monoclinic ordered Ba0.2Ca0.8Se in No. 12 was studied in PET-OMAD-S (machine-learned potential), where its bulk modulus equals 46 GPa.
Within r²SCAN, orthorhombic TiMn2Pt3 in No. 65 (remark: not the ground state; doubtful) is found to have a bulk modulus of 180 GPa.
Within GGA-PBEsol, tetragonal MnAlSi in No. 107 is found to have a bulk modulus of 182 GPa.
Within PET-OMAD-S (machine-learned potential), tetragonal ordered Ta0.2Nb0.8Ru in No. 83 is found to have a bulk modulus of 240 GPa.
Within MACE-MPA-0 (machine-learned potential), Zr4Au4AlGa3 in P-43m is found to have a bulk modulus of 109 GPa.
rhombohedral ZrTeHI in No. 160 was studied in rVV10, where its bulk modulus equals 38 GPa.
monoclinic Cr3Pd7 in No. 12 was studied in PET-OMat-S (machine-learned potential) (remark: not the ground state), where its bulk modulus equals 137 GPa.
Within PET-MAD-S 1.6 (machine-learned potential), trigonal SrMgAl2Si2 in No. 164 is found to have a bulk modulus of 52 GPa.
Within GGA-PBEsol, hexagonal HfNbCS in No. 187 is found to have a bulk modulus of 204 GPa.
trigonal Co3Pt2NiSi3 in No. 156 was studied in r²SCAN, where its bulk modulus equals 212 GPa.
monoclinic Co7Ga3 in No. 12 was studied in r²SCAN (remark: doubtful), where its bulk modulus equals 184 GPa.
rhombohedral Co2Pd2Ni in No. 160 was studied in EAM (force field), where its bulk modulus equals 170 GPa.
cubic NbCoPb in No. 216 was studied in HISS, where its bulk modulus equals 176 GPa.
Within SevenNet-l3i5 (machine-learned potential), rhombohedral LaNi2Ga in No. 166 is found to have a bulk modulus of 93 GPa.
Within GGA-PBEsol, tetragonal LaAgF4 in No. 123 is found to have a bulk modulus of 74 GPa.
Within PET-OMat-S (machine-learned potential), rhombohedral Sc4Zn3Si in No. 166 is found to have a bulk modulus of 78 GPa.
Within MACE-MPA-0 (machine-learned potential), cubic Rb2LaOsO6 in No. 225 is found to have a bulk modulus of 102 GPa.
Within HSE12s, hexagonal Zr6RuTeSe in No. 174 is found to have a bulk modulus of 129 GPa.
Within EAM (force field), triclinic Pd8Ni3Pt in No. 1 is found to have a bulk modulus of 174 GPa.
Within GGA-PBEsol, TaNb3C4 in Pm-3m is found to have a bulk modulus of 328 GPa.
Within r²SCAN, ZnCd5S5Se in P2 is found to have a bulk modulus of 61 GPa.
Within GGA-PBEsol, tetragonal Pd8Te in No. 139 is found to have a bulk modulus of 187 GPa.
Ge3Te4 in C2/m was studied in PET-OMat-S (machine-learned potential), where its bulk modulus equals 36 GPa.
hexagonal Zr2N2Te in No. 194 was studied in PET-OMAD-S (machine-learned potential), where its bulk modulus equals 137 GPa.
tetragonal Ce4Te3SeF4 in No. 107 was studied in SevenNet-0 (machine-learned potential), where its bulk modulus equals 56 GPa.
Within r²SCAN, orthorhombic WMn2Si in No. 65 is found to have a bulk modulus of 291 GPa.
Within GGA-PBEsol, tetragonal Hf4Se in No. 122 is found to have a bulk modulus of 123 GPa.
Within CHGNet 0.3.0 (machine-learned potential), monoclinic MoCo4 in No. 12 is found to have a bulk modulus of 219 GPa.
Within GGA-PBEsol, trigonal Ba2In6Sn in No. 164 is found to have a bulk modulus of 39 GPa.
Within HSE, tetragonal La2PdPtGa4Al8 in No. 139 is found to have a bulk modulus of 97 GPa.
tetragonal BaSrW2O8 in No. 119 was studied in GGA-PBEsol, where its bulk modulus equals 61 GPa.
tetragonal Y2VAsO8 in No. 119 was studied in PET-OMat-S+D3(BJ) (machine-learned potential), where its bulk modulus equals 132 GPa.